According to r2SCAN meta-GGA, a Zn atom (with a share of the trapped electrons; neighbours O at 1.93, 2.00 and 2.08 Å; nearest metal In at 2.52 Å; 1.8 Å from the defect) at an O vacancy with one H 2.7 Å away (charge -1; as H on metal; the missing O was bonded to 1 In, 1 Ga and 1 Zn; the metals nearest to the vacant site are Zn at 1.8 Å, In at 1.8 Å, In at 2.8 Å, In at 2.9 Å and Ga at 3.1 Å) in amorphous mixed oxide of indium, gallium and zinc in the atomic proportions 4:2:3 (remark: such values missed their lab check; a learned potential made the glass; metals trap two of the electrons, and in HSE06 such forms are almost never as stable as charge +1) has a quadrupole coupling C_Q of ⁶⁷Zn of 15.9 MHz and a field-gradient asymmetry η of 0.49.
According to PBEsol ΔSCF on r2SCAN+rVV10 geometries, a C atom (in C2H6Al; bonded to 3 H and Al; C-Al 1.95 Å) of the adsorbed product of the step AlMe3 → AlMe2* + Me* on clean (110)-oriented InAs surface (at a coverage of 0.64/nm²) (remark: its lab check passed, but had no case like this; the product may have lower forms) has a core-level C 1s binding energy (from the vacuum level of the adsorbate-free surface, calibrated to one measured line) of 288.23 eV.
According to r2SCAN molecular dynamics, one impact of a neutral 15 eV Ar atom on O-covered W(110) (14.2 O nm⁻², added to the bare surface) (0° incidence, targeted 0.1 Å from the highest atom, which is O, passing 0.11 Å from O 1.2 Å over the top and 1.60 Å from W level with the top, 0 K slab) (remark: not checked against measurements; one trajectory, not a mean) has a kinetic energy of the reflected Ar of 4.05 eV, a share of its energy that the reflected Ar keeps of 27.0 %, an exit angle of the reflected Ar (from the normal) of 12 degrees and a scattering angle of the reflected Ar (from its incident direction) of 168 degrees.
According to r2SCAN meta-GGA, an O atom (bonded to 3 Ga; 2.78 Å from the defect) at an O vacancy holding one H (charge +1; as H on metal; the missing O was bonded to 3 Ga; nearest metals Ga at 1.5 Å, Ga at 1.9 Å, Ga at 3.4 Å, Ga at 3.6 Å and Ga at 3.6 Å) in amorphous indium gallium oxide with an atomic In:Ga ratio of 1:5 (remark: such values missed their lab check; a learned potential made the glass; includes a lasting rearrangement of the glass) has a quadrupole coupling C_Q of ¹⁷O of 5.42 MHz and a field-gradient asymmetry η of 0.46.
At the r2SCAN meta-GGA level, an O atom (bonded to 2 In, 1 Ga and 1 Zn; 3.78 Å from the defect) at an O vacancy holding one H (charge -1; as H on metal; the missing O was bonded to 1 In, 2 Ga and 1 Zn; nearest metals Ga at 1.5 Å, Zn at 1.7 Å, In at 2.4 Å, Ga at 2.5 Å and Ga at 2.9 Å) in amorphous-phase InGaZnO4 (remark: such values missed their lab check; a learned potential made the glass; it may ionize in a larger cell; metals trap two of the electrons, and in HSE06 such forms are almost never as stable as charge +1) shows a quadrupole coupling C_Q of ¹⁷O of -3.70 MHz and a field-gradient asymmetry η of 0.11.
According to r2SCAN meta-GGA, a Cu dopant on a Nb site in NbSi2 (P6_222) (remark: not checked against measurements) has a solution energy (against bulk Cu and bulk Nb) of 3.59 eV.
According to HSE06 hybrid DFT, a Nb dopant on a Hf site adjacent to a Ba dopant on a Hf site in baddeleyite-type HfO2 (charge 0, spin 1/2, about C1 symmetry, nucleus: O with 3 Hf at 2.05 to 2.12 Å, 2.66 Å from the atom with the most spin) (remark: this charge is never the stable one) has an isotropic ¹⁷O hyperfine coupling a of -6.08 MHz, an axial ¹⁷O hyperfine coupling b (A∥ = a + 2b) of -4.02 MHz, a quadrupole coupling eQVzz/h of ¹⁷O of -0.70 MHz, a field-gradient asymmetry η of 0.72, a net spin on the atom (in its Voronoi cell) of 0.022 electrons and a net s spin on the atom (in its PAW sphere) of 0.001 electrons.
At the CCSD(T)//ωB97X-D3(BJ) level, gaseous SiF3(NEt2) (name: (diethylamino)trifluorosilane) (remark: not checked against measurements) shows a vertical ionization energy of 9.34 eV and an adiabatic ionization energy of 8.76 eV.
At the PBE0-D3(BJ)//ωB97X-D3(BJ) level, the gas-phase reaction Ir[MeC(NMe)2](CO)2 + NH2 → Ir(CH3NC(CH2)NCH3)(CO)2 + NH3 (Me-amd: N,N'-dimethylacetamidinate) (remark: the same calculation in ωB97M-V missed its lab check on activation energies) shows an activation enthalpy at 298 K (from separated reactants, doublet path) of 11.5 kJ/mol.
According to PBEsol on r2SCAN geometries, W-for-Ti substitution in amorphous TiSi (avg. over sites) (remark: not checked against measurements; a learned potential made the glass; only 2 sites gave a value; sites were chosen for an easy hop of the host's atom) has a binding energy to a neighbouring Ti vacancy (positive if they attract) of -0.08 eV and an activation energy of the vacancy hop relative to Ti's own (barrier difference less binding) of 0.50 eV.
According to ωB97M-V//ωB97X-D3(BJ), gaseous NiH(dmamp) (name: (1-dimethylamino-2-methyl-2-propoxo)hydridonickel) (remark: the singlet is spin-contaminated, so the true gap may differ much) has an electronic energy of the singlet relative to the triplet of 0.35 eV.
At the HSE06 hybrid DFT level, a Si dangling bond (backed by two Si and one Ge, a model of the Pb1 centre) near the interface of SiO2 on strained Si0.75Ge0.25(001), lattice-matched in-plane to Si (1.0 Å into the Si0.75Ge0.25 from interface 1, total charge 0, reaction: Si-H + NH3 → Si-NH2 + H2) (remark: one path at one site in one model; the bonds that change differ from those named; an end point may not be fully relaxed; the path dips below its start; not checked against measurements) shows a forward barrier of 1.86 eV and a reaction energy (final less initial state) of 0.17 eV.
According to BEEF-vdW on rev-vdW-DF2 geometries, an ordered monolayer of the thiol C10H5F17S (R-SH → RS* + ½ H2, R = 1H,1H,2H,2H-perfluorodecyl) on clean Al(111) (surface density 2.42 molecules per nm², 1 in each cell) (remark: this kind of calculation missed its lab check; such changes were mostly too negative; a thicker slab binds a little more weakly) has a change in work function on coating of 0.20 eV.
At the r2SCAN meta-GGA level, a Zn atom (neighbours O at 1.93, 1.99 and 2.04 Å; H at 1.62 Å; nearest metal Zn at 2.81 Å; 1.62 Å from the defect) at an O vacancy holding one H (charge +1; as H on metal; the missing O was bonded to 2 In and 2 Zn; nearest metals Zn at 1.8 Å, Zn at 2.0 Å, In at 2.1 Å, In at 3.0 Å and In at 3.7 Å) in amorphous In-Zn oxide (In:Zn = 2:1) (remark: such values missed their lab check; a learned potential made the glass; includes a lasting rearrangement of the glass) shows a quadrupole coupling C_Q of ⁶⁷Zn of 34.9 MHz and a field-gradient asymmetry η of 0.48.
At the r2SCAN meta-GGA level, an O atom (bonded to 1 Ga and 3 Zn; 3.09 Å from the defect) at an O vacancy (charge +2; the missing O was bonded to 2 Ga and 1 Zn; nearest metals Ga at 1.6 Å, Ga at 2.0 Å, Zn at 2.4 Å, Ga at 3.3 Å and Zn at 3.3 Å) in amorphous In-Ga-Zn oxide (In:Ga:Zn = 1:3:6) (remark: such values missed their lab check; a learned potential made the glass; includes a lasting rearrangement of the glass) shows a quadrupole coupling C_Q of ¹⁷O of 3.61 MHz and a field-gradient asymmetry η of 0.58.
According to r2SCAN with semicore states, the 12 In atoms in amorphous In-Zn oxide (In:Zn = 1:5) (defect-free, quenched sample 6) (remark: such values missed their lab check, which had only other elements; a learned potential made the glass) has a mean size of the quadrupole coupling C_Q of ¹¹⁵In (over all) of 209 MHz, a mean size of the quadrupole coupling C_Q of ¹¹⁵In (over the 5 bonded to 5 O) of 203 MHz and a mean size of the quadrupole coupling C_Q of ¹¹⁵In (over the 6 bonded to 6 O) of 205 MHz.